Computed values

At the ωB97M-V/SMD//B3LYP-D4 level, H3O⁺-assisted hydrolysis of TaO(OH)2–OTaO(OH)2 (a cluster mimicking Ta2O5) at the Ta–O bond in water (2 further explicit waters, etchant at 1 mol/L, hydrolysis) (remark: this method missed its lab check; the metal has fewer neighbors than in many solids, so may react far more easily than its film; the metal may hold too few waters; ωB97M-V's barriers on metals are below measured ones; forms with a further bridge, which can be much lower, were left out) shows a gas-phase electronic part of the Gibbs energy barrier at 25 °C of 92.6 kJ/mol, a continuum solvation part of the Gibbs energy barrier at 25 °C of -26.1 kJ/mol, a zero-point part of the Gibbs energy barrier at 25 °C of -0.6 kJ/mol, a thermal enthalpy part of the Gibbs energy barrier at 25 °C of -3.4 kJ/mol and an entropic (-TΔS) part of the Gibbs energy barrier at 25 °C of 6.0 kJ/mol.

According to ωB97M-V/SMD//B3LYP-D4, F⁻-induced Si–O bond scission in the SiO2 model cluster Si(OH)3-OSi(OSiH3)3 in water (3 further explicit waters, etchant at 1 mol/L, associative path) (remark: this method missed its lab check) has a gas-phase electronic part of the Gibbs energy barrier at 25 °C of -120.7 kJ/mol, a continuum solvation part of the Gibbs energy barrier at 25 °C of 84.2 kJ/mol, a zero-point part of the Gibbs energy barrier at 25 °C of 18.0 kJ/mol, a thermal enthalpy part of the Gibbs energy barrier at 25 °C of -5.8 kJ/mol and an entropic (-TΔS) part of the Gibbs energy barrier at 25 °C of 68.9 kJ/mol.

According to ωB97M-V/SMD//B3LYP-D4, the aqueous-phase reaction of OH⁻ and N(CH3)4⁺ with the silicon cluster model SiH(SiH3)2-SiH3 that breaks the Si–Si bond (3 further explicit waters, etchant at 1 mol/L, its parts already together, associative path) (remark: this method missed its lab check) has a gas-phase electronic part of the Gibbs energy barrier at 25 °C of -91.1 kJ/mol, a continuum solvation part of the Gibbs energy barrier at 25 °C of 78.2 kJ/mol, a zero-point part of the Gibbs energy barrier at 25 °C of 9.9 kJ/mol, a thermal enthalpy part of the Gibbs energy barrier at 25 °C of -0.4 kJ/mol and an entropic (-TΔS) part of the Gibbs energy barrier at 25 °C of 55.4 kJ/mol.

At the ωB97M-V/SMD//B3LYP-D4 level, the aqueous SiF3-OSi(OH)3 + H2PO4⁻ reaction (Si–O cleavage, SiO2 cluster model) (3 further explicit waters, etchant at 1 mol/L, associative path) (remark: this method missed its lab check) shows a gas-phase electronic part of the Gibbs energy barrier at 25 °C of -24.4 kJ/mol, a continuum solvation part of the Gibbs energy barrier at 25 °C of 56.8 kJ/mol, a zero-point part of the Gibbs energy barrier at 25 °C of -0.4 kJ/mol, a thermal enthalpy part of the Gibbs energy barrier at 25 °C of -2.2 kJ/mol and an entropic (-TΔS) part of the Gibbs energy barrier at 25 °C of 5.4 kJ/mol.